Relaxed structures from a DFT study of HCHO adsorbed on Ru(0001) precovered with 1.3 cod per nm²

They can include metastable forms and reference structures, such as a clean host or a free molecule. Learned potentials proposed many of the starting structures, and made any amorphous part.

A slab (C17H26ORu100), relaxed in rev-vdW-DF2 with the first 50 atoms held:
144
Lattice="13.5531 0 0 -6.7765 11.7373 0 0 0 25" pbc="T T F"
Ru 0 1.565 6
Ru 2.711 1.565 6
Ru 5.421 1.565 6
Ru 8.132 1.565 6
Ru 10.842 1.565 6
Ru -1.355 3.912 6
Ru 1.355 3.912 6
Ru 4.066 3.912 6
Ru 6.777 3.912 6
Ru 9.487 3.912 6
Ru -2.711 6.26 6
Ru 0 6.26 6
Ru 2.711 6.26 6
Ru 5.421 6.26 6
Ru 8.132 6.26 6
Ru -4.066 8.607 6
Ru -1.355 8.607 6
Ru 1.355 8.607 6
Ru 4.066 8.607 6
Ru 6.776 8.607 6
Ru -5.421 10.955 6
Ru -2.711 10.955 6
Ru 0 10.955 6
Ru 2.711 10.955 6
Ru 5.421 10.955 6
Ru 1.355 0.782 8.138
Ru 4.066 0.782 8.138
Ru 6.777 0.782 8.138
Ru 9.487 0.782 8.138
Ru 12.198 0.782 8.138
Ru 0 3.13 8.138
Ru 2.711 3.13 8.138
Ru 5.421 3.13 8.138
Ru 8.132 3.13 8.138
Ru 10.843 3.13 8.138
Ru -1.355 5.477 8.138
Ru 1.355 5.477 8.138
Ru 4.066 5.477 8.138
Ru 6.777 5.477 8.138
Ru 9.487 5.477 8.138
Ru -2.711 7.825 8.138
Ru 0 7.825 8.138
Ru 2.711 7.825 8.138
Ru 5.421 7.825 8.138
Ru 8.132 7.825 8.138
Ru -4.066 10.172 8.138
Ru -1.355 10.172 8.138
Ru 1.355 10.172 8.138
Ru 4.066 10.172 8.138
Ru 6.777 10.172 8.138
Ru 1.365 8.605 10.242
Ru -0.01 1.573 10.276
Ru 2.704 1.565 10.262
Ru 5.433 1.572 10.255
Ru 8.143 1.568 10.275
Ru 10.841 1.584 10.262
Ru -1.37 3.898 10.288
Ru 1.364 3.914 10.278
Ru 4.066 3.9 10.275
Ru 6.769 3.916 10.282
Ru 9.503 3.907 10.268
Ru -2.708 6.256 10.265
Ru -0.002 6.263 10.271
Ru 2.709 6.266 10.276
Ru 5.422 6.256 10.26
Ru 8.125 6.258 10.261
Ru -4.065 8.629 10.261
Ru -1.35 8.615 10.271
Ru 4.058 8.6 10.275
Ru 6.781 8.615 10.273
Ru -2.727 10.945 10.268
Ru 5.425 10.945 10.262
Ru -5.398 10.951 10.263
Ru 0.001 10.956 10.266
Ru 2.711 10.956 10.274
Ru 9.451 0.736 12.322
Ru 6.792 0.778 12.316
Ru 12.177 0.752 12.346
Ru 5.429 3.121 12.328
Ru 2.714 3.164 12.325
Ru 1.368 5.45 12.323
Ru -1.34 5.518 12.317
Ru 4.078 5.462 12.333
Ru 6.737 5.501 12.323
Ru 9.505 5.473 12.34
Ru 5.399 7.814 12.319
Ru 8.085 7.822 12.346
Ru -2.686 7.851 12.338
Ru -1.326 10.195 12.312
Ru 4.105 10.16 12.316
Ru 6.712 10.164 12.316
Ru 1.351 0.78 12.352
Ru 4.098 0.806 12.356
Ru 0.025 3.148 12.37
Ru 8.122 3.095 12.379
Ru -0.012 7.806 12.387
Ru 2.751 7.807 12.379
Ru 1.356 10.218 12.375
Ru 10.853 3.13 12.825
Ru -4.069 10.174 12.817
C 1.351 8.617 14.033
H 12.368 0.821 14.191
H 1.651 0.888 14.238
H 3.918 0.947 14.195
H 8.136 3.45 14.235
H 9.266 5.416 14.168
H -2.958 7.723 14.198
H 8.285 7.662 14.185
C 11.631 1.726 14.333
H -0.064 2.82 14.264
C 10.015 4.514 14.322
C -4.853 8.755 14.324
C -3.252 11.58 14.321
C -1.195 2.978 14.425
C 9.278 3.267 14.393
O 0.234 7.994 14.425
H 2.331 8.104 14.358
C -3.405 8.779 14.384
H 1.434 9.722 14.357
C -4.701 11.559 14.404
H 10.142 0.332 14.928
H -2.037 5.893 14.943
H -1.298 10.99 14.919
H 6.761 9.327 14.974
C 10.575 1.269 15.326
C -2.503 4.971 15.339
C 7.796 9.424 15.347
C -2.327 10.897 15.316
C -2.649 9.414 15.548
C 9.452 2.29 15.552
C -1.395 3.941 15.591
C -5.435 10.908 15.573
H 8.502 1.754 15.704
H -1.708 8.864 15.697
H -0.45 4.472 15.781
H -6.373 11.455 15.756
H 11.057 0.999 16.288
H -3.001 5.259 16.287
H 7.834 8.864 16.302
H -2.334 11.456 16.274
H 9.633 2.874 16.471
H -1.611 3.347 16.497
H -3.251 9.283 16.464
H -4.82 11.04 16.48

A slab (C17H26ORu100), relaxed in rev-vdW-DF2 with the first 50 atoms held:
144
Lattice="13.5531 0 0 -6.7765 11.7373 0 0 0 25" pbc="T T F"
Ru 0 1.565 6
Ru 2.711 1.565 6
Ru 5.421 1.565 6
Ru 8.132 1.565 6
Ru 10.842 1.565 6
Ru -1.355 3.912 6
Ru 1.355 3.912 6
Ru 4.066 3.912 6
Ru 6.777 3.912 6
Ru 9.487 3.912 6
Ru -2.711 6.26 6
Ru 0 6.26 6
Ru 2.711 6.26 6
Ru 5.421 6.26 6
Ru 8.132 6.26 6
Ru -4.066 8.607 6
Ru -1.355 8.607 6
Ru 1.355 8.607 6
Ru 4.066 8.607 6
Ru 6.776 8.607 6
Ru -5.421 10.955 6
Ru -2.711 10.955 6
Ru 0 10.955 6
Ru 2.711 10.955 6
Ru 5.421 10.955 6
Ru 1.355 0.782 8.138
Ru 4.066 0.782 8.138
Ru 6.777 0.782 8.138
Ru 9.487 0.782 8.138
Ru 12.198 0.782 8.138
Ru 0 3.13 8.138
Ru 2.711 3.13 8.138
Ru 5.421 3.13 8.138
Ru 8.132 3.13 8.138
Ru 10.843 3.13 8.138
Ru -1.355 5.477 8.138
Ru 1.355 5.477 8.138
Ru 4.066 5.477 8.138
Ru 6.777 5.477 8.138
Ru 9.487 5.477 8.138
Ru -2.711 7.825 8.138
Ru 0 7.825 8.138
Ru 2.711 7.825 8.138
Ru 5.421 7.825 8.138
Ru 8.132 7.825 8.138
Ru -4.066 10.172 8.138
Ru -1.355 10.172 8.138
Ru 1.355 10.172 8.138
Ru 4.066 10.172 8.138
Ru 6.777 10.172 8.138
Ru 8.143 6.262 10.246
Ru 0.008 1.579 10.277
Ru 2.715 1.588 10.262
Ru 5.422 1.573 10.269
Ru 8.136 1.569 10.273
Ru 10.843 1.565 10.265
Ru -1.351 3.922 10.271
Ru 1.378 3.905 10.264
Ru 4.043 3.897 10.274
Ru 6.774 3.918 10.281
Ru 9.488 3.903 10.268
Ru -2.715 6.268 10.258
Ru -0.018 6.27 10.252
Ru 2.708 6.264 10.272
Ru 5.444 6.265 10.283
Ru -4.072 8.598 10.284
Ru -1.36 8.604 10.292
Ru 1.356 8.601 10.273
Ru 4.06 8.62 10.255
Ru 6.789 8.604 10.293
Ru -5.42 10.964 10.283
Ru -2.706 10.955 10.267
Ru -0.006 10.955 10.281
Ru 2.705 10.96 10.258
Ru 5.421 10.954 10.263
Ru 6.816 0.781 12.329
Ru 9.496 0.793 12.334
Ru 12.183 0.785 12.326
Ru -0.063 3.133 12.325
Ru 5.499 3.121 12.33
Ru 8.117 3.101 12.326
Ru 10.871 3.12 12.325
Ru 4.1 5.43 12.324
Ru 9.512 5.449 12.327
Ru -1.363 5.467 12.307
Ru 6.801 5.469 12.348
Ru 0.059 7.811 12.318
Ru 5.355 7.829 12.334
Ru -4.085 10.17 12.315
Ru -1.317 10.177 12.34
Ru 1.334 10.185 12.324
Ru 6.78 10.211 12.322
Ru 1.304 0.806 12.37
Ru 4.127 0.797 12.353
Ru 1.321 5.486 12.355
Ru 2.748 7.834 12.369
Ru 4.062 10.217 12.382
Ru 8.114 7.848 12.476
Ru -2.671 7.86 12.478
Ru 2.728 3.132 12.832
O 4.063 7.966 14.079
H 3.925 0.62 14.177
H 1.6 0.668 14.232
H 9.558 5.011 14.196
H 1.531 5.642 14.198
H 3.806 5.555 14.249
C 3.502 1.712 14.327
C 1.916 4.539 14.333
C 8.048 6.665 14.323
C 4.089 9.358 14.333
H -4.153 10.452 14.274
C 2.053 1.726 14.397
C 3.365 4.514 14.421
H 7.119 6.019 14.359
C -2.584 8.896 14.405
H -1.669 9.543 14.447
C -2.268 7.505 14.597
C 7.734 8.042 14.62
H -1.187 7.327 14.706
H 6.659 8.206 14.759
H -0.037 3.956 14.94
C 9.213 5.869 14.884
H 5.007 9.641 14.882
H 3.19 9.675 14.891
H 5.444 2.269 14.98
C -3.761 9.653 14.986
C 0.993 3.861 15.332
C 4.41 2.37 15.355
C -3.067 6.519 15.436
C -5.005 8.948 15.529
C 1.308 2.376 15.561
C 4.097 3.855 15.587
H 0.365 1.83 15.722
H 8.794 5.228 15.688
H -2.39 5.674 15.653
H 5.038 4.398 15.763
H 7.871 9.76 15.849
H -3.359 10.3 15.793
H 4.369 1.805 16.308
H 1.011 4.417 16.291
H -3.287 6.977 16.417
H 1.911 2.241 16.477
H 3.486 3.989 16.496
H -4.745 8.405 16.455

A slab (C17H26ORu100), relaxed in rev-vdW-DF2 with the first 50 atoms held:
144
Lattice="13.5531 0 0 -6.7765 11.7373 0 0 0 25" pbc="T T F"
Ru 0 1.565 6
Ru 2.711 1.565 6
Ru 5.421 1.565 6
Ru 8.132 1.565 6
Ru 10.842 1.565 6
Ru -1.355 3.912 6
Ru 1.355 3.912 6
Ru 4.066 3.912 6
Ru 6.777 3.912 6
Ru 9.487 3.912 6
Ru -2.711 6.26 6
Ru 0 6.26 6
Ru 2.711 6.26 6
Ru 5.421 6.26 6
Ru 8.132 6.26 6
Ru -4.066 8.607 6
Ru -1.355 8.607 6
Ru 1.355 8.607 6
Ru 4.066 8.607 6
Ru 6.776 8.607 6
Ru -5.421 10.955 6
Ru -2.711 10.955 6
Ru 0 10.955 6
Ru 2.711 10.955 6
Ru 5.421 10.955 6
Ru 1.355 0.782 8.138
Ru 4.066 0.782 8.138
Ru 6.777 0.782 8.138
Ru 9.487 0.782 8.138
Ru 12.198 0.782 8.138
Ru 0 3.13 8.138
Ru 2.711 3.13 8.138
Ru 5.421 3.13 8.138
Ru 8.132 3.13 8.138
Ru 10.843 3.13 8.138
Ru -1.355 5.477 8.138
Ru 1.355 5.477 8.138
Ru 4.066 5.477 8.138
Ru 6.777 5.477 8.138
Ru 9.487 5.477 8.138
Ru -2.711 7.825 8.138
Ru 0 7.825 8.138
Ru 2.711 7.825 8.138
Ru 5.421 7.825 8.138
Ru 8.132 7.825 8.138
Ru -4.066 10.172 8.138
Ru -1.355 10.172 8.138
Ru 1.355 10.172 8.138
Ru 4.066 10.172 8.138
Ru 6.777 10.172 8.138
Ru 0.007 1.565 10.261
Ru 2.722 1.585 10.27
Ru 5.418 1.553 10.263
Ru 8.133 1.567 10.268
Ru 10.844 1.558 10.267
Ru -1.363 3.912 10.266
Ru 1.371 3.899 10.264
Ru 4.046 3.894 10.262
Ru 6.795 3.912 10.263
Ru 9.494 3.93 10.283
Ru -2.726 6.247 10.264
Ru 0.013 6.268 10.268
Ru 2.709 6.251 10.285
Ru 5.429 6.262 10.269
Ru 8.153 6.253 10.263
Ru -4.059 8.597 10.282
Ru -1.345 8.604 10.285
Ru 1.356 8.605 10.273
Ru 4.065 8.619 10.255
Ru 6.779 8.604 10.277
Ru -2.709 10.947 10.272
Ru -5.41 10.957 10.268
Ru -0.006 10.96 10.268
Ru 2.712 10.954 10.264
Ru 5.423 10.955 10.264
Ru 1.319 0.726 12.323
Ru 6.821 0.768 12.324
Ru 9.488 0.767 12.332
Ru 12.182 0.76 12.32
Ru -0.003 3.076 12.336
Ru 5.443 3.11 12.337
Ru 8.099 3.07 12.321
Ru 6.79 5.448 12.337
Ru -1.353 5.514 12.335
Ru 4.096 5.469 12.292
Ru 0.043 7.838 12.329
Ru 5.359 7.821 12.343
Ru -2.683 7.879 12.329
Ru -4.061 10.162 12.33
Ru -1.356 10.156 12.337
Ru 1.317 10.187 12.324
Ru 6.825 10.195 12.319
Ru 4.066 0.739 12.373
Ru 10.845 3.096 12.362
Ru 1.367 5.496 12.362
Ru 2.75 7.818 12.37
Ru 8.166 7.856 12.375
Ru 4.076 10.208 12.396
Ru 2.715 3.114 12.823
Ru 9.503 5.473 12.828
O 4.072 7.923 14.067
H 5.461 2.895 14.187
H -0.066 3.313 14.171
H -1.318 5.335 14.184
H 1.114 5.299 14.226
H 6.72 5.718 14.159
H 7.845 7.683 14.224
H 4.297 0.961 14.257
C 1.086 3.135 14.322
C 4.318 3.113 14.327
H 11.063 3.351 14.274
C -2.466 5.512 14.336
C 7.874 5.525 14.32
C 4.101 9.316 14.335
C 3.586 1.863 14.411
C 10.371 4.254 14.437
C 1.816 4.385 14.391
C 8.582 6.788 14.381
H 4.764 5.112 14.922
H -1.995 7.5 14.927
H 3.201 9.625 14.894
H 5.025 9.587 14.876
H 0.602 1.171 14.971
H 7.407 3.563 14.988
C 1.207 2.017 15.345
C 4.19 4.257 15.322
C -2.596 6.66 15.325
C 7.993 4.422 15.359
C -4.041 7.132 15.54
C 2.649 1.545 15.572
C 9.435 3.958 15.603
C 2.744 4.712 15.558
H 2.65 0.456 15.736
H 2.736 5.8 15.725
H -4.044 8.224 15.68
H 9.437 2.874 15.791
H 0.741 2.332 16.301
H 4.676 3.98 16.279
H 7.514 4.742 16.307
H -2.127 6.379 16.29
H 3.07 2 16.487
H 2.331 4.247 16.47
H 9.85 4.436 16.508
H 9.091 6.694 16.463

A slab (C17H26ORu100), relaxed in rev-vdW-DF2 with the first 50 atoms held:
144
Lattice="13.5531 0 0 -6.7765 11.7373 0 0 0 25" pbc="T T F"
Ru 0 1.565 6
Ru 2.711 1.565 6
Ru 5.421 1.565 6
Ru 8.132 1.565 6
Ru 10.842 1.565 6
Ru -1.355 3.912 6
Ru 1.355 3.912 6
Ru 4.066 3.912 6
Ru 6.777 3.912 6
Ru 9.487 3.912 6
Ru -2.711 6.26 6
Ru 0 6.26 6
Ru 2.711 6.26 6
Ru 5.421 6.26 6
Ru 8.132 6.26 6
Ru -4.066 8.607 6
Ru -1.355 8.607 6
Ru 1.355 8.607 6
Ru 4.066 8.607 6
Ru 6.776 8.607 6
Ru -5.421 10.955 6
Ru -2.711 10.955 6
Ru 0 10.955 6
Ru 2.711 10.955 6
Ru 5.421 10.955 6
Ru 1.355 0.782 8.138
Ru 4.066 0.782 8.138
Ru 6.777 0.782 8.138
Ru 9.487 0.782 8.138
Ru 12.198 0.782 8.138
Ru 0 3.13 8.138
Ru 2.711 3.13 8.138
Ru 5.421 3.13 8.138
Ru 8.132 3.13 8.138
Ru 10.843 3.13 8.138
Ru -1.355 5.477 8.138
Ru 1.355 5.477 8.138
Ru 4.066 5.477 8.138
Ru 6.777 5.477 8.138
Ru 9.487 5.477 8.138
Ru -2.711 7.825 8.138
Ru 0 7.825 8.138
Ru 2.711 7.825 8.138
Ru 5.421 7.825 8.138
Ru 8.132 7.825 8.138
Ru -4.066 10.172 8.138
Ru -1.355 10.172 8.138
Ru 1.355 10.172 8.138
Ru 4.066 10.172 8.138
Ru 6.777 10.172 8.138
Ru 0.002 1.574 10.277
Ru 2.706 1.564 10.263
Ru 5.407 1.577 10.274
Ru 8.132 1.559 10.262
Ru 10.847 1.562 10.277
Ru -1.344 3.915 10.263
Ru 1.35 3.913 10.255
Ru 4.079 3.925 10.283
Ru 6.782 3.932 10.266
Ru 9.488 3.916 10.266
Ru -2.711 6.266 10.259
Ru -0.004 6.261 10.274
Ru 2.717 6.258 10.269
Ru 5.441 6.251 10.251
Ru 8.112 6.254 10.278
Ru -4.061 8.61 10.271
Ru -1.353 8.62 10.273
Ru 1.348 8.628 10.265
Ru 4.05 8.622 10.261
Ru 6.786 8.605 10.261
Ru 2.693 10.948 10.285
Ru 5.423 10.949 10.268
Ru -5.425 10.951 10.264
Ru -2.717 10.967 10.279
Ru 0.016 10.951 10.261
Ru 12.22 0.736 12.322
Ru 1.362 0.78 12.335
Ru 4.029 0.8 12.33
Ru 6.742 0.757 12.336
Ru 2.685 3.133 12.325
Ru 8.175 3.145 12.333
Ru 1.396 5.46 12.31
Ru 4.008 5.468 12.322
Ru 9.525 5.488 12.313
Ru -2.712 7.836 12.32
Ru 2.726 7.832 12.342
Ru 5.422 7.835 12.331
Ru -4.051 10.169 12.328
Ru -1.424 10.177 12.327
Ru 4.14 10.166 12.322
Ru 6.772 10.2 12.322
Ru 9.507 0.775 12.355
Ru 0.01 3.107 12.406
Ru 5.38 3.136 12.367
Ru 10.883 3.115 12.351
Ru -1.359 5.506 12.374
Ru 8.171 7.835 12.373
Ru -0.044 7.858 12.367
Ru 6.793 5.474 12.819
Ru 1.371 10.174 12.832
C -1.236 3.597 14.127
H 6.891 0.884 14.188
H 5.728 3.008 14.245
H 8.037 2.989 14.164
H 11.191 3.165 14.194
H 0.257 7.64 14.22
H 2.524 7.648 14.165
H 5.589 7.968 14.181
H 7.845 7.952 14.248
H 9.192 0.844 14.271
C 7.608 4.078 14.315
O -1.197 4.933 14.33
C 5.986 6.873 14.323
C 2.112 8.742 14.329
C 0.527 11.535 14.338
C 6.161 4.068 14.409
C 7.435 6.879 14.402
C 0.664 8.723 14.382
C 1.974 11.534 14.441
H -0.739 2.993 14.915
H 9.559 4.702 14.898
H 4.047 6.243 14.935
H -1.433 10.96 14.928
H 4.043 9.301 15.016
C 8.535 4.76 15.31
C 5.077 6.189 15.331
C -0.406 10.85 15.323
C 3.003 9.391 15.376
C -0.104 9.359 15.536
C 5.426 4.715 15.578
C 8.187 6.232 15.561
C 2.695 10.875 15.612
H 9.118 6.794 15.736
H -1.053 8.816 15.667
H 4.497 4.154 15.764
H 3.638 11.413 15.796
H 8.556 4.191 16.261
H 5.075 6.757 16.283
H 2.948 8.819 16.324
H -0.391 11.393 16.29
H 6.048 4.606 16.483
H 7.577 6.343 16.474
H 0.477 9.207 16.462
H 2.075 11.007 16.517

A slab (C16H24Ru100), relaxed in rev-vdW-DF2 with the first 50 atoms held:
140
Lattice="13.5531 0 0 -6.7765 11.7373 0 0 0 25" pbc="T T F"
Ru 0 1.565 6
Ru 2.711 1.565 6
Ru 5.421 1.565 6
Ru 8.132 1.565 6
Ru 10.842 1.565 6
Ru -1.355 3.912 6
Ru 1.355 3.912 6
Ru 4.066 3.912 6
Ru 6.777 3.912 6
Ru 9.487 3.912 6
Ru -2.711 6.26 6
Ru 0 6.26 6
Ru 2.711 6.26 6
Ru 5.421 6.26 6
Ru 8.132 6.26 6
Ru -4.066 8.607 6
Ru -1.355 8.607 6
Ru 1.355 8.607 6
Ru 4.066 8.607 6
Ru 6.776 8.607 6
Ru -5.421 10.955 6
Ru -2.711 10.955 6
Ru 0 10.955 6
Ru 2.711 10.955 6
Ru 5.421 10.955 6
Ru 1.355 0.782 8.138
Ru 4.066 0.782 8.138
Ru 6.777 0.782 8.138
Ru 9.487 0.782 8.138
Ru 12.198 0.782 8.138
Ru 0 3.13 8.138
Ru 2.711 3.13 8.138
Ru 5.421 3.13 8.138
Ru 8.132 3.13 8.138
Ru 10.843 3.13 8.138
Ru -1.355 5.477 8.138
Ru 1.355 5.477 8.138
Ru 4.066 5.477 8.138
Ru 6.777 5.477 8.138
Ru 9.487 5.477 8.138
Ru -2.711 7.825 8.138
Ru 0 7.825 8.138
Ru 2.711 7.825 8.138
Ru 5.421 7.825 8.138
Ru 8.132 7.825 8.138
Ru -4.066 10.172 8.138
Ru -1.355 10.172 8.138
Ru 1.355 10.172 8.138
Ru 4.066 10.172 8.138
Ru 6.777 10.172 8.138
Ru 8.141 6.262 10.245
Ru 0.006 1.577 10.277
Ru 2.713 1.59 10.264
Ru 5.421 1.576 10.27
Ru 8.138 1.566 10.273
Ru 10.841 1.564 10.27
Ru -1.352 3.922 10.271
Ru 1.378 3.906 10.264
Ru 4.043 3.906 10.273
Ru 6.771 3.92 10.28
Ru 9.487 3.904 10.267
Ru -2.716 6.27 10.257
Ru -0.016 6.271 10.253
Ru 2.717 6.259 10.268
Ru 5.436 6.265 10.28
Ru -4.072 8.602 10.279
Ru -1.36 8.608 10.289
Ru 1.36 8.607 10.271
Ru 4.063 8.608 10.271
Ru 6.788 8.607 10.289
Ru -5.426 10.966 10.28
Ru -2.704 10.958 10.266
Ru 0 10.955 10.28
Ru 2.709 10.96 10.274
Ru 5.421 10.954 10.272
Ru 6.809 0.788 12.329
Ru 9.492 0.79 12.34
Ru 12.18 0.783 12.33
Ru -0.067 3.132 12.325
Ru 5.498 3.129 12.328
Ru 8.117 3.103 12.326
Ru 10.871 3.122 12.325
Ru 9.511 5.45 12.327
Ru -1.365 5.47 12.306
Ru 6.796 5.477 12.349
Ru 0.051 7.819 12.316
Ru 2.717 7.854 12.329
Ru 5.379 7.854 12.32
Ru -4.085 10.176 12.313
Ru -1.322 10.182 12.338
Ru 1.364 10.172 12.338
Ru 4.069 10.172 12.335
Ru 6.742 10.199 12.329
Ru 1.305 0.808 12.371
Ru 4.126 0.802 12.352
Ru 1.329 5.503 12.355
Ru 4.095 5.488 12.372
Ru -2.673 7.86 12.476
Ru 8.119 7.851 12.462
Ru 2.718 3.137 12.822
H 3.933 0.637 14.176
H 1.604 0.684 14.233
H 9.564 5.023 14.21
H 3.787 5.601 14.242
H 1.517 5.652 14.193
C 3.507 1.729 14.321
C 1.912 4.547 14.322
H 7.119 6.009 14.346
C 8.044 6.664 14.313
H -4.18 10.472 14.252
C 2.059 1.741 14.397
C 3.362 4.53 14.398
C -2.607 8.915 14.395
H -1.697 9.569 14.44
C -2.284 7.526 14.599
C 7.715 8.04 14.594
H -1.202 7.355 14.714
H 6.633 8.202 14.716
H -0.036 3.963 14.943
C 9.208 5.88 14.891
H 5.452 2.29 14.967
C -3.792 9.668 14.964
C 4.418 2.396 15.342
C 0.996 3.873 15.33
C -3.083 6.548 15.446
C -5.043 8.966 15.5
C 1.319 2.391 15.564
C 4.107 3.883 15.562
H 0.38 1.842 15.736
H 5.051 4.427 15.722
H 8.788 5.244 15.699
H -2.402 5.711 15.682
H 7.824 9.781 15.79
H -3.399 10.319 15.774
H 4.378 1.838 16.3
H 1.018 4.435 16.286
H -3.318 7.018 16.418
H -4.798 8.442 16.441
H 1.93 2.264 16.475
H 3.506 4.026 16.478
